Calculated properties

We ran r²SCAN+D4 on Ga3Al2N2As3 (R3m) and found that its density of electronic states g(E) within roughly 0.2 eV on either side of the Fermi level is 0.089 states/eV per atom. We ran r²SCAN on ordered Mg0.25Hg0.5Zn0.25Se (R3m) and found that its formation energy per atom is -0.68 eV/atom. We ran LDA on ordered ScSb0.25As0.75 (Pm-3m) and found that its theoretical bandgap energy is 0.00 eV. When CsKLiInCl6 (P3m1) is calculated with TM, the theoretical bandgap energy is 3.80 eV. We ran PBEsol on Co3IrSb4Te4 (R3) and found that its G_H is 79.48 GPa, its Hill-averaged Young's modulus is 194.5 GPa, its maximum phonon frequency at Γ (simulation cell) is 250.3 1/cm, its mixing enthalpy with respect to P213 IrSbTe and P213 CoSbTe is 7.545 meV/atom, its Voigt-Reuss-Hill Poisson ratio ν_VRH is 0.224 and its polycrystalline longitudinal sound velocity is 4.882 km s⁻¹. We ran PET-OMAD-S (machine-learned potential) on ZnAlBiS (R3m) (remark: without LO-TO splitting) and found that its highest phonon wavenumber at q = 0 (without LO–TO splitting) is 402 1/cm. When BeCdSn2SbAs3 (Cm) (-2.4% biaxial strain in the (001) plane) is calculated with HISS, the theoretical lowest direct bandgap is 0.757 eV, the E(ε) − E(0) is 10.01 meV/atom and the avg. in-plane stress (+ = tension) is -2.633 GPa. We ran mBJ on LuAlO3 (R32) and found that its theoretical lowest direct bandgap is 6.178 eV. We ran HSE06+BSE on monoclinic AlNbO4 and found that its binding energy E_bind of the lowest momentum-direct exciton is 1.258 eV, its excitation energy of the lowest-lying bright excitonic state is 4.219 eV and its index of refraction at 589 nm (excitons included) is 2.037. When Cu2PtIn (I4/mmm) is calculated with r²SCAN, the atomic volume is 14.7 A^3/atom. We ran AM05 on Li2ScGaSe4 (I-4) and found that its atomic volume is 25.3 A^3/atom. When Mg3Pt2Au (P4/mmm) (ε_biax = -1.5% in the (110) plane) is calculated with r²SCAN, the atomic volume is 15.8 A^3/atom. We ran PBEsol on CaLuS2 (P4/mmm) and found that its atomic volume is 20.1 A^3/atom. When Cs6OPo2 (P-3m1) is calculated with r²SCAN+D3(BJ)-ATM, the theoretical bandgap energy is 1.90 eV. We ran PBEsol on ordered Ga0.75Al0.25P (R3m) (uniaxial strain ε = -0.8% along [0001]) and found that its E(ε) − E(0) is 0.715 meV/atom and its uniaxial stress (tension positive) is -1.260 GPa. When CdLaLuSiO6 (R3) is calculated with HSE06, the theoretical lowest direct bandgap is 5.540 eV.